DFT results

We ran HSE06+rVV10 on r2SCAN+rVV10 geometries on Y adatom on a free-standing 1H-MoS$_{2}$ monolayer with a nearest-neighbour S divacancy in the top layer (remark: the same calculation in r2SCAN+rVV10 missed its lab check; the top is a crossing of two electronic states) and found that its energy relative to the free atom (at the transition state for passing through) is -1.58 eV and its energy relative to an adatom on the pristine sheet (at the transition state for passing through) is 1.01 eV. When In-substituted Al$_{3}$Sc(111) (one Al replaced in the terminating Al/Sc plane) is calculated with rev-vdW-DF2, the height of In above the clean surface's top atoms is 0.39 Å, the displacement of In from the lattice site is 0.39 Å, the distance from In to the nearest Al is 2.96 Å, the distance from In to the nearest Sc is 2.98 Å, the Bader charge of In is -0.53 e and the largest displacement of a host atom is 0.06 Å. We ran transition-state theory on HSE06-D3(BJ)//r2SCAN+rVV10 on the ligand transfer O* + NbF5 → O-NbF4* + F*, which hands F to a top Zn atom (originally bonded to 3 O) on clean (10$\bar{1}$0)-oriented slab of wurtzite ZnO (1.34 nm² cell) (remark: not checked against measurements; a higher saddle may lie on the way) and found that its log10 of the rate constant of crossing the barrier in s⁻¹ (from the adsorbed state, 150 °C) is 6.7, its log10 of the rate constant of crossing the barrier in s⁻¹ (from the adsorbed state, 250 °C) is 7.9 and its log10 of the rate constant of crossing the barrier in s⁻¹ (from the adsorbed state, 350 °C) is 8.8. When gaseous Fe(CO)3(NCMe) (name: (acetonitrile)tricarbonyliron) is calculated with ωB97M-V without VV10//ωB97X-D3(BJ) (remark: not checked against measurements), the mean static electronic polarizability is 17.5 Å³. We ran RPBE//r2SCAN+rVV10 on an inhibitor layer of iodoethane (bound by EtI → C2H5* + I*) on bare Cu(111) (1.48 nm² cell) (remark: r2SCAN+rVV10 missed its lab check on layers' densities and losses) and found that its saturation coverage (until sites run out or further molecules gain over 0.5 eV less than the first) is 2.7 molecules per nm². When the reaction Si-N + NH3 → Si-NH2 + H-N of one molecule with one Si-N bond in Si$_{44}$N$_{62}$H$_{26}$ supercell representing amorphous SiN:H with 20 at% H (at one 1.71 Å bond picked as typical, with the attacked Si bonded to 4 N, and the leaving N to 3 Si at angles of 111° and 131° to the bond, at the transition state) is calculated with r2SCAN+rVV10 (remark: the glass is a bond-switching model; the attacked bond doesn't fully break), the imaginary wavenumber with the rest of the glass held still is 1321 cm-1, the distance from the attacked Si to the leaving N is 1.92 Å, the distance from the attacked Si to the molecule's N is 1.86 Å, the distance from the molecule's N to the transferred H is 1.37 Å and the distance from the leaving N to the transferred H is 1.25 Å. We ran PBE0-D3(BJ) on the gas-phase reaction Al(guan)3 → Al(guan)2 + guan (guan: N,N'-diisopropyl-2-dimethylamidoguanidinato) (remark: not checked against measurements) and found that its bond dissociation enthalpy at 298 K is 412.8 kJ/mol and its reaction entropy at 298 K and 1 bar is 270 J/(mol K). We ran CCSD(T)//ωB97X-D3(BJ) on Br atom elimination from MoO$_{2}$Br$_{2}$ upon gas-phase electron capture to leave the MoO$_{2}$Br⁻ anion (remark: not checked against measurements; some of this molecule's thresholds have a large triples correction; a ground state's spin is unsure) and found that its thermochemical threshold energy at 0 K is 1.09 eV.